Simulation summary

compound  case  theory  remark  pre-reaction complex (PRC) formation energy from the free gas molecule and the empty glass host [eV]
a-GeSe  reaction Ge-Ge + HCl → Ge-Cl + H-Ge of one molecule with one Ge-Ge bond, at one 2.52 Å bond picked as typical, with the attacked Ge bonded to 4 Ge, and the leaving Ge to 2 Se and 2 Ge at angles of 85°, 114° and 120° to the bond  rev-vdW-DF2 on r2SCAN+rVV10 geometries  not checked against measurements; a learned potential made the glass  0.59
PSG with a 1:8 P:Si atomic ratio (modeled as Si32P4O74)  reaction P-O + HBr → P-Br + H-O of one molecule with one P-O bond, single reaction site picked for a low TS: breaking bond 1.6 Å, first shell of attacked P 4 O, first shell of leaving O 2 P, angle at leaving atom 133°  r2SCAN+rVV10  not checked against measurements; the glass is a bond-switching model  -0.10
amorphous Si28B24N54C8H10 cell representing SiBCN with 8 at.% H  reaction B-N + HBr → B-Br + H-N of one molecule with one B-N bond, for a typical B–N bond of 1.44 Å, with 2 N and 1 C neighbors on the attacked B and 2 B and 1 Si on the leaving N, whose other bonds make angles of 98° and 129° with this bond  r2SCAN+rVV10  not checked against measurements; the glass is a bond-switching model; this glass's gap and easiest reactions may be those of defects  2.20
organosilicate glass (SiCOH) with one methyl group to three Si (modelled as Si30C10O55H30)  reaction Si-O + HBr → Si-Br + H-O of one molecule with one Si-O bond, at one 1.62 Å bond picked as typical, with the attacked Si bonded to 4 O, and the leaving O to 2 Si at an angle of 137° to the bond  rev-vdW-DF2 on r2SCAN+rVV10 geometries  not checked against measurements; the glass is a bond-switching model  0.08
a-GeSe2  reaction Se-Se + CH3OH → Se-OCH3 + H-Se of one molecule with one Se-Se bond, typical single bond, r = 2.35 Å, attacked Se (1 Se, 1 Ge), leaving Se (1 Se, 1 Ge, 100° to the bond)  PBE0-D3(BJ) on r2SCAN+rVV10 geometries  not checked against measurements; a learned potential made the glass  -0.48
amorphous SiOCN with 11% H (modelled as Si40O40N18C10H14)  reaction Si-N + CH3OH → Si-OCH3 + H-N of one molecule with one Si-N bond, at one 1.72 Å bond picked for a low transition state, with the attacked Si bonded to 1 O and 3 N, and the leaving N to 1 H and 2 Si at angles of 116° and 116° to the bond  rev-vdW-DF2 on r2SCAN+rVV10 geometries  not checked against measurements; the glass is a bond-switching model  -0.93
a-La2Si2O7  reaction La-O + CH3OH → La-OCH3 + H-O of one molecule with one La-O bond, one 2.16 Å bond screened for low saddle-point and product energies, nearest neighbours 6 O for the attacked La and 3 La for the leaving O, whose remaining bonds lie 127° and 138° from this one  r2SCAN+rVV10  not checked against measurements; a learned potential made the glass; other bonds change too; the search is unsure in glasses with a metal; the starting state may be no true minimum  -1.10
a-Al2SiO5  reaction Si-O + H2 → Si-H + H-O of one molecule with one Si-O bond, at a typical Si–O–Si linkage of 144°, breaking bond 1.61 Å, target Si bonded to 4 O, leaving O to 2 Si  r2SCAN on r2SCAN+rVV10 geometries  not checked against measurements; a learned potential made the glass; the search is unsure in glasses with a metal  -0.03